{"formula": "tetragonal silicon diselenide (SiSe2)", "sg": "I-42d", "xc": "DFT (LDA)", "relative energy vs. the Ibam polymorph [meV atom⁻¹]": -19.10}